Within r²SCAN, Rb4P2S6 (space group C2/m) is found to have a magnetization M of 0.00 μ_B/atom.